According to r²SCAN+rVV10, polar orthorhombic (Pca21) Hf0.5Zr0.5O2 with Ca on 3.12% of the cation sites and compensating vacancies on 1.56% of the O sites (film orientation (001), biaxial strain +2%, alloy model: one Zr16Hf15CaO63 SQS, domain state: single, tensor axes: 1 = long axis, 3 = P direction from the fluorite reference) has an e33 (clamped-ion) of 0.55 C m⁻², an internal-strain part of the piezoelectric stress constant e33 of -2.55 C m⁻² and a clamped-ion component C33 of the elastic tensor of 411 GPa. At the rev-vdW-DF2 level, crystalline W(C2H4)2(CO)4 (molecular crystal, space group Aea2, 2 formula units per primitive cell) shows a density ρ of 2.402 g/cm3, a length of the shortest crystallographic axis of 6.304 Å, an intermediate unit cell dimension of 12.408 Å, a longest unit-cell edge of 12.447 Å and a lowest optical phonon frequency at Γ of 18 1/cm. At the r²SCAN ΔSCF level, an O atom (neighbours In at 2.08 Å (which has 4 O), In at 2.17 Å (5 O), In at 2.33 Å (6 O), In at 2.35 Å (5 O); 2.71 Å from the defect) at an O vacancy holding one H (charge +1; as H on metal; the missing O was bonded to 3 In and 1 Ga; nearest metals In at 2.0 Å, In at 2.2 Å, In at 2.3 Å, Ga at 2.8 Å and Zn at 3.2 Å) in amorphous phase of In-Ga-Zn-O with 3:1:2 cation stoichiometry (remark: not checked against measurements; a learned potential made the glass; without the cell's charged background, about 0.2 eV higher per unit of positive charge) shows an O 1s binding energy relative to the average for oxygen in the defect-free film of -0.04 eV. At the HSE06 (partly with r²SCAN force constants) + T-matrix and Boltzmann transport level, Zn on Ga's site in zinc-blende GaP in F-43m (charge -1, no free-carrier scattering, 1e20 defects/cm³) (remark: the same calculation in r2SCAN missed its lab check on dopants that give free carriers) shows a mean rate of pure mass-difference scattering of phonons by defects at 0.5 THz of 3.4e-05 ns⁻¹, a mean rate of pure mass-difference scattering of phonons by defects at 1 THz of 0.00062 ns⁻¹, a mean rate of pure mass-difference scattering of phonons by defects at 1.5 THz of 0.0039 ns⁻¹, a mean rate of pure mass-difference scattering of phonons by defects at 2 THz of 0.018 ns⁻¹ and a mean rate of pure mass-difference scattering of phonons by defects at 3 THz of 0.31 ns⁻¹. At the DFT-PBEsol level, an α-In2Se3-structured In2S3 single layer (at -2% biaxial strain, in a form that is polar, but stacked as AbBaC, on the polar form's lattice) (remark: not checked against measurements) shows a ΔE relative to the polar phase of 8.95 meV per 5-atom cell. According to r²SCAN on r²SCAN+rVV10 geometries, an N atom (bonded to 2 C and Hf; accepting an H bond from O; one of 2 alike) of intact adsorbed Hf(NMe2)4 on amorphous InGaZnO4 with 6.9 OH per nm² (coverage 0.86 per nm²) (remark: one small patch, and a learned potential made the glass; the surface is metastable, as it has a lower form) has a Bader effective charge of nitrogen in the ground state of -1.29 e, a final-state partial charge on N from Bader analysis, including the charge of the core hole of -1.21 e, a change in adsorbate Bader electron population from the ground state to the core-hole state (overestimates electron transfer) of 0.15 and a max–min spread in initial-state N 1s chemical shifts among like atoms of 0.06 eV. At the r²SCAN+rVV10 level, aluminum-doped ZrO2, antipolar orthorhombic phase (Pbca), 6.25% of cation sites doped, 1.56% of oxygen sites vacant as compensation (film constrained in plane to the (001) net of the polar phase, biaxially strained by +2%, own lowest-energy orientation, alloy modeled by one Zr30Al2O63 SQS) shows a unit-cell volume per cation site of 34.04 Å^3 and a mean of the two in-plane normal stresses (positive in tension) of 7.3 GPa. According to detailed balance with unit sticking on rev-vdW-DF2, CH3Cl* on W(110) (remark: this method missed its lab check on binding energies) has a base-10 logarithm of the desorption rate constant in s⁻¹ at 200 °C of 8.7, a base-10 logarithm of the desorption rate constant in s⁻¹ at 300 °C of 9.7 and a base-10 logarithm of the desorption rate constant in s⁻¹ at 400 °C of 10.4. According to DFT-r2SCAN, F-43m 3C-SiC with P impurities filling 6.25% of the Si sites (N_P = 3.0×10²¹ cm⁻³) (neutral dopants in a periodic supercell, undoped r2SCAN lattice parameters, without SOC) (remark: not checked against measurements) has a band velocity at EF normalised to the undoped value after correction for band folding by the dopant array of 0.97, a band-unfolding weight on the Fermi surface of 98 %, a P contribution to the band at the Fermi level of 9.1 % and a replaced-atom character of the undoped band at the Fermi surface of 4.7 %. According to r²SCAN+rVV10, the polar Pca2₁ phase of Hf0.5Zr0.5O2 with 6.25 cat.% Sn (film orientation (001), biaxial strain 0%, alloy model: one Hf15Zr15Sn2O64 SQS, domain state: single, tensor axes: 1 = long axis, 3 = P direction from the fluorite reference) has an e33 (clamped-ion) of 0.62 C m⁻², an internal-strain part of the piezoelectric stress constant e33 of -2.42 C m⁻² and a clamped-ion component C33 of the elastic tensor of 438 GPa. At the ωB97M-V//ωB97X-D3(BJ) level, the gas-phase reaction HfCpCl3 + SiF(OH)(OSiH3)2 → Hf(OSiF(OSiH3)2)Cl3 + CpH (second reactant: a molecular model of a silanol beside a fluoride; surface modeled: silica) (remark: not checked against measurements; another of the model's groups binds in the highest saddle, which may lie too low) shows a Δ‡H at 298 K (singlet PES, referenced to separated reactants) of 52.5 kJ mol⁻¹. At the RPBE-D3//r²SCAN+rVV10 level, atomic oxygen adsorbed on the GaN(10-10) surface with one NH2 on each topmost Ga atom and one H on each topmost N atom (adsorbate surface density 1.01 × 10¹⁸ m⁻²) (remark: not checked against measurements; at best metastable, as a reacted form is lower in r2SCAN+rVV10) shows an adsorption energy, negative when adsorption is favourable of -2.88 eV and an adsorption energy with respect to 1/2 O2(g) of 0.01 eV. At the ωB97M-V//PBE0-D3(BJ) level, gaseous Co(dmp)3 (dmp: 3-dimethylaminopropyl) (remark: a ground state's spin is unsure) shows an E(triplet) − E(singlet) of 0.9 kJ mol⁻¹. At the PBE0-D3(BJ)/SMD//B3LYP-D4 level, Si–Si bond cleavage by aqueous HF2⁻ at the (100)-like SiH2-Si edge site of the H-terminated Si10 cage cluster (3 additional explicit water molecules, 1 M etchant, associative mechanism) (remark: this method missed its lab check; the change with temperature is unreliable; rough, as its top isn't a saddle; B3LYP-D4 and ωB97M-V disagree, so the saddle may be misplaced) shows a log10(k_Eyring/s⁻¹) per bond at 80 °C with 1 mol/L etchant of -3.9. At the DFT (LDA) level, wurtzite ZnO with Mg on 4.17% of the cation sites (stress-free, one quasi-random Zn46Mg2O48 cell) (remark: not checked against measurements) shows a piezoelectric coupling coefficient kt^2 of 7.9 %. At the r²SCAN-D4//PBE0-D3(BJ) level, the gas-phase reaction AlH2(CH2CHCH2) → AlH + CH3CHCH2 (remark: the same calculation in ωB97M-V missed its lab check) shows a heat of reaction, ΔH, at 298 K of 166.7 kJ mol⁻¹. At the r²SCAN + Boltzmann transport with a constant mean free path level, Pd7P3 in R-3, rhombohedral (r²SCAN geometry) (remark: this method missed its lab check; the mean Hall coefficient's sign depends on the scattering that is assumed; the bands' parts of the mean Hall coefficient nearly cancel, so unequal scattering could change even its sign) shows an ordinary Hall coefficient R0 at 295 K in a weak field parallel to a (negative for electron-like carriers) of 0.656 ×10⁻¹⁰ m³/C, a low-field ordinary RH (295 K, H ∥ c) of 3.44 ×10⁻¹⁰ m³/C and a low-field ordinary Hall constant at 295 K, averaged over field directions (positive if hole-like) of 1.58 ×10⁻¹⁰ m³/C. According to DFT-PBEsol, germanium at the boron position (Ge(B)) in BN in F-43m, cubic (in the q = +1 charge state) (remark: from a small supercell, whose images affect the defect strongly) has an onsite force constant Φii of the germanium atom along any direction of 46.7 eV/Å². According to DFT-r2SCAN, wz-AlN:B,Y with 16.7% B and 16.7% Y as percentages of all cation sites (cell and ions relaxed to zero stress, single Al32B8Y8N48 SQS cell) (remark: the same calculation in r2SCAN+rVV10 missed its lab check) has a piezoelectric coupling coefficient kt^2 of 8.5 %. According to transition-state theory on ωB97M-V//PBE0-D3(BJ), the gas-phase reaction Sn(NMe2)4 → SnH(NMe2)3 + MeN=CH2 (remark: not checked against measurements) has a common logarithm of the unimolecular rate coefficient in the high-pressure limit (s⁻¹), 200 °C of -12.0, a common logarithm of the unimolecular rate coefficient in the high-pressure limit (s⁻¹), 300 °C of -7.4 and a common logarithm of the unimolecular rate coefficient in the high-pressure limit (s⁻¹), 400 °C of -4.2. According to PBEsol on HSE06 geometries, germanium at the aluminum position adjacent to an aluminum monovacancy (Ge(Al)–V(Al)) in alpha-Al2O3 in R-3c, rhombohedral (charge +1, spin 3/2, about C3 symmetry, nucleus: Al with 6 O at 1.85 to 1.97 Å, 4.0 Å from the atom with the most spin, mean of 3 alike) (remark: a state with opposed spins is lower; the ground state is unsure) has a ²⁷Al quadrupolar coupling constant of 2.90 MHz and a site spin magnetisation (Voronoi-cell integration) of 0.007 electrons. At the r²SCAN+rVV10 level, yttrium-doped tetragonal HfO2 (space group P42/nmc) with Y on 6.25% of its cation sites and compensating vacancies on 1.56% of its O sites (film constrained in plane to the (001) net of the polar phase, biaxially strained by -2%, own lowest-energy orientation, alloy modeled by one Hf30Y2O63 SQS) shows an average Bader charge per Y atom of 2.26 e, an average Bader charge per Hf atom of 2.73 e and an average Bader charge per O atom of -1.37 e. At the optB88-vdW//r²SCAN+rVV10 level, an inhibitor layer of 1-hexyne (bound by BuCCH → C6H9* + ½ H2) on clean Mo(110) (supercell area of 1.54 nm²) (remark: r2SCAN+rVV10 missed its lab check on layers' densities and losses) shows a number of molecules per unit area at saturation (until sites run out or further molecules gain over 2.0 eV less than the first) of 5.9 molecules per nm². According to RPBE//r²SCAN+rVV10, a full inhibitor layer of butanethiol (bound by BuSH → C4H9S* + ½ H2) on bare Ru(0001) (1.57 nm² cell, 5.7 molecules per nm²) (remark: r2SCAN+rVV10 missed its lab check on layers' densities and losses) has an average energy change of the reaction per molecule of -0.79 eV and a reaction energy of putting back the most weakly held molecule of 0.09 eV. At the DFT-r2SCAN level, S at the coincidence interface of Ir(111) with Ta-terminated WC-type TaN(0001) (one solute atom per 1.02 nm², matched at 16:13 surface cells, rotated by 13.9°, TaN strained by 2.7% and 2.7%) (remark: this method missed its lab check; an idealized interface, with no sites tried inside the TaN; the host has moments that may be an artifact; the conductor would break within itself first) shows a Rice-Wang change in cleavage work per impurity atom (negative when embrittling), impurity left on the TaN side of the cleaved interface of -5.62 eV and a segregation-induced change in W_sep per unit area (solute staying on the TaN fracture surface) of -0.88 J/m^2. According to HSE06 on r²SCAN+rVV10 geometries, a free-standing (011) film of 8 cation layers cut from polar orthorhombic (Pca21) Hf0.5Zr0.5O2 (polar axis c, Hf and Zr in alternate planes, at -1.5% biaxial strain, bare, faces named by its polarization as cut) (remark: not checked against measurements) has a bulk energy change from the unstrained monoclinic (P21/c) phase to the parent crystal at the slab's strain of 84.4 meV per cation. According to transition-state theory on RPBE//r²SCAN+rVV10, the reaction O-H* + O-Co(C5H5)* → (O)2Co* + CpH (later ligand exchange; following O-H* + CoCp2 → O-Co(C5H5)* + CpH; the grafted Co is bonded to one O and one OH of the surface) on amorphous SiO2 with 4.1 OH per nm² (1.45 nm² cell) (remark: r2SCAN+rVV10 missed its lab check on barriers; a spin crossing wasn't calculated; one patch of a glass that a learned potential made; the products lie above the transition state) has a log k (base 10, s⁻¹), 100 °C of -4.7, a log k (base 10, s⁻¹), 200 °C of -0.9, a log k (base 10, s⁻¹), 300 °C of 1.5 and a log k (base 10, s⁻¹), 400 °C of 3.2. At the DFT (LDA) level, Ga-doped wurtzite ZnO with Ga on 8.33% of cation sites and charge-compensating vacancies on 4.17% of cation sites (single-domain, fully relaxed Zn42Ga4O48 supercell, one special quasi-random structure) (remark: the same calculation in r2SCAN+rVV10 missed its lab check) shows a piezoelectric charge constant d33 of 12.5 pm/V, a piezoelectric charge constant d31 of -6.2 pm/V, a piezoelectric charge constant d15 of -13.7 pm/V and a substrate-clamped piezoelectric response d33,f along c of 6.26 pm/V. According to r²SCAN-D4/SMD//B3LYP-D4, silicon–bromine bond cleavage by H3PO4 in aqueous media on a halogen-etched silicon surface modeled as a Si(SiH3)3–Br cluster (3 additional explicit water molecules, 1 M etchant, associative mechanism) (remark: this method missed its lab check; no saddle was found, so a constrained structure stands in for it) has a G(TS2) − G(separated reactants) for the Si–Br bond-breaking step at 25 °C of 50.7 kJ mol⁻¹. At the rev-vdW-DF2 level, the reaction Rh(acac)(CO)2* → Rh(CH3C(O)CHC(CH2)O)(CO)2* + H* on Rh(111) precovered with 10.2 O per nm² (1.57 nm² cell, acac: acetylacetonate) (remark: this method missed its lab check on clean surfaces' barriers) shows an activation energy (Ea) relative to the adsorbed reactant state of 1.53 eV and a transition-state energy referenced to the vapour-phase reactant of 0.44 eV. At the ωB97M-V/SMD//B3LYP-D4 level, the first intermediate in the aqueous cleavage of the Si-Ge bond of Si(GeH3)(OH)2-GeH3 (a cluster model of SiGe) by two HF (3 further explicit waters, etchant at 1 mol/L, its parts already together, associative path; at this point: adduct) shows a Wiberg bond order (WBO) of the silicon–germanium bond to the leaving group of 0.90, a charge of the central Si in Knizia's intrinsic atomic orbital scheme of 1.20 e, an IAO charge on the leaving Ge of 0.14 e and a Wiberg bond order of the new Si–F bond of 0.45. According to scalar-relativistic r²SCAN, an isolated pair of neutral Ag and Bi atoms (lowest electronic state found, spin-unrestricted) has a Nα − Nβ at R = 0.9 Å of 0.00, a Nα − Nβ at R = 1 Å of 0.00, a Nα − Nβ at R = 1.1 Å of 0.00, a Nα − Nβ at R = 1.2 Å of 0.00, a Nα − Nβ at R = 1.3 Å of 2 and a Nα − Nβ at R = 1.4 Å of 2.